Computed values

Mg$_3$Se$_2$S (space group Cc) was studied in r2SCAN+rVV10, where its average second-order on-site IFC of Mg atoms equals 104 N/m, its average second-order on-site IFC of Se atoms equals 116 N/m and its average second-order on-site IFC of S atoms equals 123 N/m.

Holes in Cu2MoS4 (space group P-42m) was studied in HSE06 + SOC, where its thermoelectric power at 600 K and a carrier density of 1e+18 cm⁻³ equals 697 μV K⁻¹, its thermoelectric power at 600 K and a carrier density of 1e+19 cm⁻³ equals 499 μV K⁻¹, its thermoelectric power at 600 K and a carrier density of 1e+20 cm⁻³ equals 306 μV K⁻¹ and its thermoelectric power at 600 K and a carrier density of 1e+21 cm⁻³ equals 139 μV K⁻¹.

Ag3VO4 (space group I-42m) was studied in r²SCAN (remark: has imaginary modes), where its high-frequency dielectric constant equals 5.00, its RI equals 2.24, its birefringence equals 0.026, its normal-incidence reflectivity from ε$_∞$ equals 0.146, its optical polarizability equals 16.6 Å³ per formula unit and its highest polar longitudinal optical phonon frequency equals 825 cm⁻¹.

MgMnHfSe$_4$ (space group Imma) (at T = 300 K) was studied in r²SCAN, where its phononic part of the thermal conductivity for heat flow along the crystallographic a axis equals 1.8 W m⁻¹ K⁻¹, its b-direction phonon thermal conductivity k$_{ph}$ equals 2.8 W m⁻¹ K⁻¹ and its lattice part of the thermal conductivity along c equals 1.8 W m⁻¹ K⁻¹.

ThO2 (space group Fm-3m) (at 600 K) was studied in r²SCAN, where its 50% thermal conductivity accumulation frequency equals 101 cm⁻¹ and its 90% thermal conductivity accumulation frequency equals 346 cm⁻¹.

Within r2SCAN + SOC, electrons in the conduction band of Bi$_3$In$_5$S$_{12}$ (space group C2/m) is found to have a thermoelectric power at 300 K and a carrier density of 1e+18 cm⁻³ of -549 μV K⁻¹, a thermoelectric power at 300 K and a carrier density of 1e+19 cm⁻³ of -353 μV K⁻¹, a thermoelectric power at 300 K and a carrier density of 1e+20 cm⁻³ of -168 μV K⁻¹ and a thermoelectric power at 300 K and a carrier density of 1e+21 cm⁻³ of -40 μV K⁻¹.

Within HSE, La$_2$NiTiO$_6$ (space group P2$_1$/c) is found to have a high-frequency dielectric constant of 4.89, a RI of 2.21, a birefringence of 0.026, a normal-incidence reflectivity from ε$_∞$ of 0.142 and an optical polarizability of 16.4 Å³ per formula unit.

Within HSE06 + SOC, holes in CuCdGaS3 (space group Cm) is found to have a thermoelectric power at 600 K and a carrier density of 1e+18 cm⁻³ of 638 μV K⁻¹, a thermoelectric power at 600 K and a carrier density of 1e+19 cm⁻³ of 440 μV K⁻¹, a thermoelectric power at 600 K and a carrier density of 1e+20 cm⁻³ of 244 μV K⁻¹ and a thermoelectric power at 600 K and a carrier density of 1e+21 cm⁻³ of 71 μV K⁻¹.